When Al-site vanadium in Rh2O3(II)-type alumina (12.5% V) is calculated with r2SCAN meta-GGA, the total spin magnetic moment of the cell is 2 μB and the maximum local spin moment is 1.602 μB.